Computed values

r2SCAN+U+rVV10 predicts that CuV$_{2}$O$_{6}$ (space group Pbam, No. 55) has a computed least direct gap of 2.10 eV.
r2SCAN+rVV10 predicts that NiSiTe (space group P2$_{1}$3, No. 198) has a density of 6.83 g/cm³, an energy above competing phases of 213 meV/atom, a cohesive energy of 4.19 eV/atom and a states at Fermi level of 0.20 per eV per atom.